orthorhombic RhPt2S4 (Imma, no. 74); DFT (r2SCAN); field gradient Vzz (Rh): -4.41 ×10²¹ V/m²; field gradient's asymmetry (Rh): 0.16